Computed values

Q: What does r²SCAN give for the Zr-Ta-Pt compound Zr9Ta4Pt (P63/mmc)?
A: The cell volume per atom is 22 A^3/atom.